Simulation summary

uncovered (0001) face of cobalt, surface Co atom (bonded to 9 Co, and to 2 C of the adsorbate; 0.1 Å above the adsorbate-free surface's top heavy atom) beside intact adsorbed hexafluorobutadiene, adsorbate coverage of 1.19 per nm² by r2SCAN ΔSCF on r2SCAN+rVV10 geometries (remark: its lab check passed, but had no case like this; its calibration, in a metal, may not carry over; about the mean of a spin-split line) => Co 2p3/2 core-level binding energy relative to EF (calibrated against one experimental peak) 778.52 eV